DFT results

Formula & Space group & Case & Method & Distance between Se and its nearest neighbor Si in the +1 charge state [Å] & off-centre displacement of the Se atom at charge +1 [Å] & Distance between Se and its nearest neighbor Si in the 0 charge state [Å] & off-centre displacement of the Se atom at charge 0 [Å] & Distance between Se and its nearest neighbor Si in the -2 charge state [Å] & off-centre displacement of the Se atom at charge -2 [Å] \\
\hline
tetragonal HfSiO4 & No. 141 & selenium incorporated on the oxygen sublattice (Se_O) & hybrid DFT (HSE06) & 2.15 & 0.44 & 2.08 & 0.45 & 2.41 & 0.31 \\